Computed values

[r²SCAN] polar orthorhombic (Pca21) ZrO2 with Ca on 6.25% of the cation sites and compensating vacancies on 3.12% of the O sites, (001) film at 0% biaxial strain, one quasi-random Zr30Ca2O62 cell, single domain, axis 1 the long one and 3 along the polarization as counted from fluorite (remark: not checked against measurements; the polar phase is strongly distorted): substrate-clamped piezoelectric constant d33,f in the out-of-plane direction = 0.45 pm/V
[r2SCAN+rVV10] w-Zn₀.₆₇Mg₀.₃₃O with 8.33% Sc and 4.17% compensating vacancies on the cation sublattice, single-domain, fully relaxed Zn₂₆Mg₁₆Sc₄O₄₈ supercell, one special quasi-random structure (remark: this method missed its lab check; functionals disagree widely): d33,f piezo coefficient of a clamped thin film (c-axis direction) = 26.32 pm/V
[r²SCAN] polar o-Hf₀.₅Zr₀.₅O₂ co-doped with cation-site Al (6.25%) and anion-site Cl (3.12%), at zero stress, single quasirandom Hf₁₅Zr₁₅Al₂O₆₂Cl₂ supercell without domain walls, tensor axes: 1 long axis, 3 along P (P = 0 in fluorite) (remark: not checked against measurements): d33,f piezo coefficient of a clamped thin film (c-axis direction) = -5.13 pm/V
[LDA] Ca and Ti co-doped wurtzite GaN (8.33% and 8.33% of cation sites, respectively), (0001) growth plane, 0% biaxial strain, one quasi-random Ga₄₀Ca₄Ti₄N₄₈ simulation cell, free of domain walls (remark: the same calculation in r2SCAN+rVV10 missed its lab check): substrate-clamped piezoelectric constant d33,f in the out-of-plane direction = 3.87 pm/V
[r2SCAN+rVV10] Ca-doped wurtzite ZnS with Ca on 41.7% of cation sites, single-domain, fully relaxed Zn₂₈Ca₂₀S₄₈ supercell, one special quasi-random structure (remark: not checked against measurements): d33,f piezo coefficient of a clamped thin film (c-axis direction) = 19.71 pm/V
[GGA-PBEsol] polar orthorhombic (Pca21) Hf0.25Zr0.75O2 with Si on 6.25% of the cation sites, stress-free, one quasi-random Zr23Hf7Si2O64 cell, single domain, axis 1 the long one and 3 along the polarization as counted from fluorite (remark: not checked against measurements; a more distorted form of the stress-free polar phase is lower): d33,f piezo coefficient of a clamped thin film (c-axis direction) = -5.41 pm/V
[r2SCAN+rVV10] Ti-doped polar orthorhombic Hf₀.₅Zr₀.₅O₂ (Pca2₁) with Ti on 12.5% of cation sites, coherently strained (001) film, -2% biaxial, disorder represented by one Hf₁₄Zr₁₄Ti₄O₆₄ quasirandom cell, single ferroelectric domain, 1-axis long, 3-axis parallel to the fluorite-referenced polarization (remark: not checked against measurements): substrate-clamped piezoelectric constant d33,f in the out-of-plane direction = -2.18 pm/V
[HSE] Ca and Ti co-doped wurtzite Al₀.₆₇Sc₀.₃₃N (8.33% and 8.33% of cation sites, respectively), single-domain, fully relaxed Al₂₄Sc₁₆Ti₄Ca₄N₄₈ supercell, one special quasi-random structure (remark: the same calculation in r2SCAN+rVV10 missed its lab check; functionals disagree widely): d33,f piezo coefficient of a clamped thin film (c-axis direction) = 17.72 pm/V